First-principles data

formula  case  theory  remark  local magnetic moment on the Ru atom in charge state +3, within its PAW sphere [Bohr magnetons]
wurtzite ZnO  Ru-on-Zn substitution (Ru_Zn)  r²SCAN  the spin is unsure; this charge state isn't settled  0.69